Calculated properties

PBEsol gives the (010) surface of TiSi (Cmcm) (9.3 Å film) a surface energy of 2.15 J/m^2.

HSE06 predicts that the neutral fluorine vacancy (V(F)) in barium hexafluorosilicate (#225) (periodic cell with 32 atoms) has a calculated maximum gap around the Fermi energy of 5.758 eV, a calculated HOMO-LUMO energy gap ΔE_HL of 2.241 eV, a total magnetic moment per cell of 1 Bohr magnetons and a maximum site-projected spin moment of 0.091 Bohr magnetons.

HSE06 predicts that a ScSnTe(1 0 0) slab (#129) (film 10.1 angstroms in thickness) has a calculated bandgap energy of 0.00 eV.

LDA gives the neutral lanthanum vacancy (V(La)) in La3RhAl3Ge2 (#157) (periodic cell with 27 atoms) a density of states within about 0.4 eV of the Fermi energy of 0.472 states/eV per atom.

r²SCAN predicts that Li substituting for Ti (site 1 of 2) in BaTiO3 (C2221) (1 in 6) has a total magnetic moment per cell of 3 Bohr magnetons and a maximum site-projected spin moment of 0.525 Bohr magnetons.

r²SCAN gives LaScCu2Ni2 (#164) an atomic volume of 17.4 Å³/atom.

r²SCAN predicts that the neutral palladium vacancy (V(Pd)) (next to 6 Ag, 4 Pd and 2 Sn) in Pd6Ag5Sn (#10) (relative to the pure elements, supercell of 24 atoms) has an E_f of 1.05 eV.

HSE06 gives the neutral strontium vacancy (V(Sr)) in SrMg4Zn (#51) (periodic cell with 48 atoms) a density of states within about 0.4 eV of the Fermi energy of 0.417 states/eV per atom.

r²SCAN predicts that Mn2Fe (#15) has an atomic volume of 10.2 Å³/atom.

BLYP gives RhNbO4 (P2/c) a calculated E_g^dir of 0.583 eV.

LDA predicts that Al3Sc6In2GaN12 (#2) (remark: doubtful: it includes the strain energy of another functional's geometry) has an AlSc2InN4–AlSc2GaN4 mixing energy (P2/m endmembers as reference) of 6.618 meV/atom.

r²SCAN predicts that Sr4PSbI2 (#10) has a formation energy from the elements of -1.67 eV atom⁻¹.

LDA predicts that a SrCo2PAs(1 0 0) slab (#107) (film 7.6 angstroms in thickness) has a density of states within about 0.2 eV of the Fermi energy of 0.575 states/eV per atom and a maximum site-projected spin moment of 0.001 Bohr magnetons.

rev-vdW-DF2 predicts that tin at the phosphorus position (Sn(P)) in BaAuP (#194) (doped with 5.56% tin) has a density of states within about 0.4 eV of the Fermi energy of 0.190 states/eV per atom.

PBEsol predicts that a barium stannate(11-20) slab (#148) (film 11.4 angstroms in thickness) has a valence band maximum below the vacuum level of 5.68 eV. Experiment gives BaSnO3 (Pm-3m) an ionisation energy of 7.01 eV.

MS1 predicts that palladium at the magnesium position (Pd(Mg)) in geikielite (magnesium titanate) (#148) (1/8 substitution) has a total magnetic moment per cell of 2 Bohr magnetons and a maximum site-projected spin moment of 1.290 Bohr magnetons.